DFT results

## HfZrTiN3 [P3m1], Bi substituting for Hf, 1 in 4
PET-MAD-S 1.6 (machine-learned potential) results
ΔE<sub>sub</sub>: 7.36 eV

## rock-salt YAs(001), 17.2 Å slab
r2SCAN meta-GGA results
work function Φ: 4.00 eV